Q: What does DFT (LDA) give for RuRh2In2Ga (space group I4/mmm) (remark: doubtful: it includes the strain energy of another functional's geometry)?
A: The ΔH$_{mix}$ relative to RuRh$_{2}$Ga$_{3}$ (P4/mmm) and RuRh$_{2}$In$_{3}$ (P4/mmm) is 41.14 meV atom⁻¹.